r2SCAN with HSE06 band edges run on InHg2CuS4 (space group Pmn2_1), mercury-on-indium antisite finished: acceptor level (-/0) above Ev = 0.03 eV, acceptor level (-/0) below Ec = 0.69 eV
HSE06 run on Hg2AgBS4 (space group Pmn2_1), sulfur-on-boron antisite (remark: further charges may be stable) finished: transition level (+/3+) above Ev = 0.64 eV, transition level (+/3+) below Ec = 1.01 eV, donor level (0/+) above Ev = 1.05 eV, donor level (0/+) below Ec = 0.59 eV, acceptor level (-/0) above Ev = 1.06 eV, acceptor level (-/0) below Ec = 0.58 eV
r2SCAN with HSE06 band edges run on CdMg2S3 (space group Fdd2), nitrogen replacing sulfur, site 16b, x/a = 0.0, y/b = 0.25, z/c = 0.37 finished: acceptor level (-/0) above Ev = 1.06 eV, acceptor level (-/0) below Ec = 2.51 eV
r2SCAN with HSE06 band edges run on Sc2CaS4 (space group Pnma), chlorine replacing sulfur, Wyckoff site 4c, atomic coordinates 0.47, 0.25, 0.28 finished: donor level (0/+) above Ev = 2.24 eV, donor level (0/+) below Ec = 0.02 eV
HSE06 run on 4H-silicon carbide, scandium replacing silicon paired with arsenic replacing silicon finished: donor level (0/+) above Ev = 0.20 eV, donor level (0/+) below Ec = 2.94 eV
HSE06 run on α-W2La2O9, magnesium replacing lanthanum, on the 2i (0.34, 0.85, 0.74) site finished: transition level (+/3+) above Ev = 1.01 eV, transition level (+/3+) below Ec = 3.48 eV, transition level (-/+) above Ev = 1.21 eV, transition level (-/+) below Ec = 3.28 eV
HSE06 run on calcium metagermanate perovskite (space group Pnma), antimony replacing germanium finished: donor level (0/+) above Ev = 3.86 eV, donor level (0/+) below Ec = 0.02 eV
r2SCAN+rVV10 with HSE06 band edges run on Ag5CsTe3 (space group P4_2/mnm), cadmium replacing silver, 4g site at (0.18, 0.82, 0) finished: donor level (0/+) above Ev = 0.51 eV, donor level (0/+) below Ec = 0.01 eV
r2SCAN with HSE06 band edges run on Ti3W(PO4)6 (space group R3), Cl on O's site, site 9b at 0.18 0.72 0.83 (remark: further charges may be stable) finished: donor level (0/+) above Ev = 2.90 eV, donor level (0/+) below Ec = 1.04 eV
r2SCAN with HSE06 band edges run on orthorhombic Zn2BaAs2, lithium replacing zinc, Wyckoff site 4c, atomic coordinates 0.1, 0.25, 0.05 finished: acceptor level (-/0) above Ev = 0.01 eV, acceptor level (-/0) below Ec = 0.77 eV
HSE06 run on KBH4 (space group P42/nmc), H vacancy finished: donor level (0/+) above Ev = 3.42 eV, donor level (0/+) below Ec = 3.99 eV, acceptor level (-/0) above Ev = 6.18 eV, acceptor level (-/0) below Ec = 1.22 eV
HSE06 run on InBiBa2Se5 (space group Cmc2_1), fluorine replacing selenium, 4a position with (x, y, z) = (0, 0.5, 0.91) finished: transition level (-/+) above Ev = 1.60 eV, transition level (-/+) below Ec = 0.18 eV
r2SCAN with HSE06 band edges run on La3AlO6 (space group Cmc21), Cl on O's site, site 4a at 0 0.45 0.69 (remark: further charges may be stable) finished: transition level (-/+) above Ev = 4.91 eV, transition level (-/+) below Ec = 0.89 eV
HSE06 run on tetragonal lanthanum oxyfluoride, cobalt replacing lanthanum finished: triple acceptor level (3-/2-) above Ev = 5.81 eV, triple acceptor level (3-/2-) below Ec = 0.55 eV, transition level (4-/3-) above Ev = 6.21 eV, transition level (4-/3-) below Ec = 0.16 eV
HSE06 run on TiBa4N4 (space group P-1), barium self-interstitial (remark: further charges may be stable) finished: double donor level (+/2+) above Ev = 0.97 eV, double donor level (+/2+) below Ec = 0.70 eV
r2SCAN with HSE06 band edges run on inverse spinel magnesium gallate (space group Imma), nitrogen replacing oxygen, on the 8i (0.24, 0.25, 0.0) site finished: donor level (0/+) above Ev = 1.27 eV, donor level (0/+) below Ec = 3.28 eV, acceptor level (-/0) above Ev = 2.52 eV, acceptor level (-/0) below Ec = 2.03 eV